Compound & Space group & Case & Functional & Remark & Result \\
\hline
Al₂BiLaO₆ & P4₂/mcm & (001) biaxial strain, ε = -2% & PET-OMat-S (machine-learned potential) & - & E_strain 8.790 meV/atom; avg. in-plane stress (+ = tension) -6.604 GPa \\
lithium metatantalate & Cmcm & (100) biaxial strain, ε = -1% & PET-OMAD-S (machine-learned potential) & - & E_strain 1.638 meV/atom; avg. in-plane stress (+ = tension) -1.925 GPa \\
HfO₈Si₂Zr & I-4m2 & (001) biaxial strain, ε = +1.5% & MACE-MPA-0 (machine-learned potential) & - & E_strain 5.103 meV/atom; avg. in-plane stress (+ = tension) 4.668 GPa \\
PtS₄Sn & P2/m & (100) biaxial strain, ε = -0.5% & PBE+D3(BJ) & - & E_strain 0.550 meV/atom; avg. in-plane stress (+ = tension) -0.878 GPa \\
Ge₃Si₂Sn & Imm2 & -3% [010] uniaxial strain & DFT-LDA & - & E_strain 8.855 meV/atom; axial stress under uniaxial loading (tensile positive) -4.125 GPa \\
Co₂NiPt & C2/m & (001) biaxial strain, ε = +1.2% & EAM (force field) & - & E_strain 1.851 meV/atom; avg. in-plane stress (+ = tension) 2.061 GPa \\
Al₂Ga₃InSb₆ & P31m & (0001) biaxial strain, ε = +1.2% & MACE-MPA-0 (machine-learned potential) & - & E_strain 2.798 meV/atom; avg. in-plane stress (+ = tension) 1.193 GPa \\
carbon & - & two-dimensional crystal, under an in-plane biaxial strain of +2.4% & GGA-PBE & - & E_strain 35.63 meV/atom; average in-plane stress (tensile positive) 8.840 N/m \\
C15 NbCo2 & Fd-3m & -3% biaxial strain in the (001) plane & GGA-PBE & doubtful & E_strain 28.96 meV/atom \\
Au₂Na & Fd-3m & (001) biaxial strain, ε = -1% & PET-MAD-S 1.6 (machine-learned potential) & - & E_strain 1.149 meV/atom; avg. in-plane stress (+ = tension) -0.922 GPa \\
2H-GeSi & - & (0001) biaxial strain, ε = +4.5% & r2SCAN meta-GGA & - & E_strain 52.92 meV/atom; avg. in-plane stress (+ = tension) 7.906 GPa \\
SiSn & Pmma & -3% uniaxial strain along [010] & DFT-LDA & - & E_strain 7.858 meV/atom; axial stress under uniaxial loading (tensile positive) -3.180 GPa \\
AlAsGaSb & R3m & (0001) biaxial strain, ε = +1% & PBE+D3(BJ) & - & E_strain 2.029 meV/atom; avg. in-plane stress (+ = tension) 1.210 GPa \\
Ag₂NbO₆Ta & R3 & (0001) biaxial strain, ε = +1.5% & GGA-PBE & - & E_strain 3.918 meV/atom; avg. in-plane stress (+ = tension) 3.222 GPa \\
N₅Nb₃V₂ & I4/mmm & (001) biaxial strain, ε = -1% & PET-OMat-S (machine-learned potential) & - & E_strain 4.277 meV/atom; avg. in-plane stress (+ = tension) -6.851 GPa \\
In5AlP4As2 & P3m1 & -2% biaxial strain in the (0001) plane & GGA-PBEsol & - & E_strain 9.289 meV/atom; avg. in-plane stress (+ = tension) -2.937 GPa \\